regular silicon-silicon bond near the interface of SiO₂ with (001) silicon (structural model 2), 1.9 Å into the Si from interface 1, total charge 0, reaction: Si-Si + HF → Si-F + H-Si | hybrid DFT (HSE06) (remark: one path at one site in one model; an end point may not be fully relaxed; not checked against measurements) | energy at the top of the minimum-energy path relative to the unreacted neutral site and isolated HF 1.73 eV | energy of the final state with respect to the neutral site plus free HF -0.74 eV